Simulation summary

At the r2SCAN-L level, Sc2MgO4 (R3m) shows an effective mass of electrons of 0.84 m_e.
According to LDA (VWN), Au1 La1 S2 (C2/m) has an effective mass of electrons of 0.44 m_e.
At the r2SCAN level, ordered In0.2Ga0.8P (R3m) shows an effective mass of electrons of 0.21 m_e.
According to AM05, Cl6 Cs1 Hf1 Rb1 (F-43m) (remark: doubtful) has an effective mass of electrons of 1.99 m_e.
According to PBEsol, Br4 Cl2 Hf1 Tl2 (C2/m) has an effective mass of electrons of 1.28 m_e.
At the BEEF-vdW level, I1 N3 Sr1 (P2_1/m) shows an effective mass of electrons of 1.31 m_e.
According to MVS, Ge2 Pb1 Si5 (Pmm2) has an effective mass of electrons of 0.27 m_e.
According to mBJ, Ca1 O3 (Aea2) has an effective mass of electrons of 1.66 m_e.
At the PBEsol level, As1 Mg2 P1 Sr1 (P3m1) shows an effective mass of electrons of 0.37 m_e.
At the revTPSS level, As1 H1 Sr1 Zn1 (P3m1) shows an effective mass of electrons of 0.19 m_e.
According to PBEsol, Li3 P1 Se3 Te1 (Cm) has an effective mass of electrons of 0.83 m_e.
At the PBEsol level, Al1 Rb1 S2 (Ama2) shows an effective mass of electrons of 0.37 m_e.
According to r2SCAN, Al1 B3 Ga3 N7 (R3m) has an effective mass of electrons of 0.43 m_e.
At the SCAN+rVV10 level, Cu2 S2 Si1 Te2 Zn1 (C2) shows an effective mass of electrons of 0.16 m_e.
At the r2SCAN level, Ra1 S2 (C2/c) (remark: doubtful) shows an effective mass of electrons of 0.51 m_e.
According to mBJ, Hf1 O8 Pb1 Si2 (I-4m2) has an effective mass of electrons of 0.46 m_e.
According to GFN1-xTB (tight binding), Ge3 Si11 (R3m) has an effective mass of electrons of 0.36 m_e.
According to PBEsol, Cd1 Mg4 Se6 Zn1 (P2/m) has an effective mass of electrons of 0.24 m_e.
At the r2SCAN+rVV10 level, Cl6 Ge1 K1 Li1 (F-43m) shows an effective mass of electrons of 0.44 m_e.
According to r2SCAN, LiSc2NbO6 (R3) (remark: doubtful) has an effective mass of electrons of 2.48 m_e.
At the PBEsol level, La2 Li1 Nb1 O6 (R3) (remark: doubtful) shows an effective mass of electrons of 2.09 m_e.
At the TASK level, InAl2CNO (R-3m) shows an effective mass of electrons of 0.36 m_e.
At the PBEsol level, Bi1 Ca2 Na2 Sb1 (P4mm) shows an effective mass of electrons of 0.43 m_e.
According to vdW-DF2, Au1 Cs2 F1 (R-3m) has an effective mass of electrons of 0.41 m_e.